Simulation summary

Task: estimate the LDA result for the (110) surface plane of NaCl-type RuH (5.6 Å film).
Answer: DOS within ~0.2 eV of EF 0.760 states/eV per atom

Q: What does HSE give for the (001) surface of CaPd4P2 (space group P42/mnm) (5.5 Å film) (remark: doubtful)?
A: The DOS within ~0.2 eV of EF is 0.570 states/eV per atom.

Task: estimate the optPBE-vdW result for the (010) surface of Hf2ZrCN2 (space group Immm) (11.4 Å film).
Answer: DOS within ~0.2 eV of EF 0.297 states/eV per atom

Q: What does r2SCAN+D3(BJ)+SOC give for ordered Sn₀.₅Ge₁.₅C (space group P3m1, no. 156)?
A: The DOS within ~0.2 eV of EF is 0.105 states/eV per atom.

Q: What does r²SCAN give for the (010) surface of Mg5Rh6Sn (space group Cmmm) (13.1 Å film) (remark: doubtful)?
A: The DOS within ~0.2 eV of EF is 0.492 states/eV per atom.

Task: estimate the HSE result for the (110) surface plane of Co₃Pt₄Cu (space group P4/mmm, no. 123) (9.5 Å film) (remark: doubtful: the cells may be in different spin or electronic states, so their differences needn't come from the stated change).
Answer: DOS within ~0.2 eV of EF 0.300 states/eV per atom, DOS spin polarization near EF -28.40 % and largest on-site spin moment 2.581 μB

Task: estimate the optB86b-vdW result for the (101̄0) surface plane of Rh₇Co₂ (space group P3̄1m, no. 162) (7.9 Å film) (remark: not the ground state).
Answer: DOS within ~0.2 eV of EF 1.718 states/eV per atom, DOS spin polarization near EF 1.73 % and largest on-site spin moment 1.874 μB

Q: What does GGA-PBEsol give for the (100) surface of YCo4Sn6 (space group I-42m) (9.9 Å film)?
A: The DOS within ~0.2 eV of EF is 0.733 states/eV per atom, the DOS spin polarization near EF is -21.67 % and the largest on-site spin moment is 0.923 μB.

Task: estimate the HSE result for Ru₆Pt (space group R3̄m, no. 166).
Answer: DOS within ~0.2 eV of EF 0.874 states/eV per atom

Q: What does GGA-PBEsol give for Ni₂Si (space group P6̄2m, no. 189)?
A: The DOS within ~0.2 eV of EF is 0.370 states/eV per atom.

Q: What does PBEsol+U+SOC give for ErCu2In (space group Fm-3m)?
A: The DOS within ~0.2 eV of EF is 0.344 states/eV per atom, the largest on-site spin moment is 2.859 μB and the max. abs. orbital moment on a single atom is 3.406 μB.

Task: estimate the r²SCAN result for the (111) surface plane of Ni (6.0 Å film) (remark: doubtful: the cells may be in different spin or electronic states, so their differences needn't come from the stated change).
Answer: DOS within ~0.2 eV of EF 0.968 states/eV per atom and DOS spin polarization near EF -70.73 %

Q: What does GGA-PBEsol give for the (100) surface plane of NbWMo₄ (space group Cmm2, no. 35) (4.7 Å film)?
A: The DOS within ~0.2 eV of EF is 1.146 states/eV per atom.

Task: estimate the GGA-PBEsol result for BaLa₃ (space group R3̄m, no. 166).
Answer: DOS within ~0.2 eV of EF 1.580 states/eV per atom, average Fermi velocity 2.855 10⁵ m/s, isotropic shear modulus μ (Hill approximation) 13.91 GPa, Young's modulus E in the Hill approximation 34.04 GPa, C11 45.19 GPa and C12 11.55 GPa

Q: What does r2SCAN+rVV10 give for Ir₃Co₄ (space group R3̄m, no. 166)?
A: The DOS within ~0.2 eV of EF is 1.005 states/eV per atom, the DOS spin polarization near EF is -43.04 % and the largest on-site spin moment is 2.068 μB.

Q: What does GGA-PBEsol give for the (11-20) surface of YScAsTe (space group R3m) (6.0 Å film)?
A: The DOS within ~0.2 eV of EF is 0.627 states/eV per atom.

Q: What does GGA-PBEsol give for BaMgCu (space group P4/nmm, no. 129)?
A: The DOS within ~0.2 eV of EF is 0.750 states/eV per atom.

Task: estimate the r²SCAN result for the (110) surface of Y5Bi4Se (space group I4/m) (20.6 Å film).
Answer: DOS within ~0.2 eV of EF 0.279 states/eV per atom

Q: What does GGA-PBEsol give for the (001) surface plane of La₃RhSe₂ (space group I4/mmm, no. 139) (8.9 Å film)?
A: The DOS within ~0.2 eV of EF is 0.808 states/eV per atom.

Task: estimate the GGA-PBEsol result for Fe3GaAl2 (space group P4/mmm).
Answer: DOS within ~0.2 eV of EF 1.085 states/eV per atom, DOS spin polarization near EF -71.76 %, isotropic shear modulus μ (Hill approximation) 104.3 GPa, Young's modulus E in the Hill approximation 265.0 GPa, C11 271.9 GPa and C12 150.8 GPa

Task: estimate the r²SCAN result for the (101) surface plane of BaLa₄ (space group I4/mmm, no. 139) (3.7 Å film).
Answer: DOS within ~0.2 eV of EF 2.105 states/eV per atom

Task: estimate the GAM result for a nanosheet of V₂CrS₆ (space group C2/m, no. 12) (2 layers) (remark: doubtful: the cells may differ in a second way, such as a distortion that only some of them made, so their differences needn't come from the stated change).
Answer: DOS within ~0.2 eV of EF 0.381 states/eV per atom, DOS spin polarization near EF 85.52 % and largest on-site spin moment 2.803 μB

Q: What does BLYP give for the (112̄0) surface plane of LaNi₂In (space group R3̄m, no. 166) (11.1 Å film)?
A: The DOS within ~0.2 eV of EF is 0.767 states/eV per atom.

Task: estimate the r²SCAN result for the (100) surface plane of YCu₂Si₂ (space group I4/mmm, no. 139) (7.9 Å film).
Answer: DOS within ~0.2 eV of EF 0.383 states/eV per atom

Q: What does r²SCAN give for a nanosheet of NbSn₂S₄Se₂ (space group C2/m, no. 12) (2 layers)?
A: The DOS within ~0.2 eV of EF is 0.219 states/eV per atom.

Task: estimate the r²SCAN result for the (010) surface plane of InAu₂SnBi (space group C2/m, no. 12) (4.4 Å film) (remark: doubtful).
Answer: DOS within ~0.2 eV of EF 0.399 states/eV per atom

Q: What does r²SCAN give for a (10-10) film of HfRhAs (about 11 Å thick (on the ordered crystal's own axes))?
A: The DOS within ~0.2 eV of EF is 0.620 states/eV per atom.

Q: What does HISS give for the (101) surface plane of Zr₅Ag (space group P4/mmm, no. 123) (12.2 Å film)?
A: The DOS within ~0.2 eV of EF is 0.786 states/eV per atom.

Task: estimate the HISS result for the (010) surface plane of Y₆Rh₅Cu (space group Cmmm, no. 65) (7.2 Å film) (remark: doubtful).
Answer: DOS within ~0.2 eV of EF 0.524 states/eV per atom

Task: estimate the r²SCAN result for the (10-11) surface of Ta6Ru7 (space group R-3m) (8.7 Å film).
Answer: DOS within ~0.2 eV of EF 0.824 states/eV per atom

Q: What does HSE give for the (010) surface plane of Pt₃Cu₂In (space group Cmmm, no. 65) (18.1 Å film)?
A: The DOS within ~0.2 eV of EF is 0.287 states/eV per atom.

Task: estimate the r²SCAN result for the (100) surface plane of Ti₂VSi₂ (space group P4/mbm, no. 127) (6.4 Å film).
Answer: DOS within ~0.2 eV of EF 0.458 states/eV per atom, DOS spin polarization near EF -27.83 % and largest on-site spin moment 2.083 μB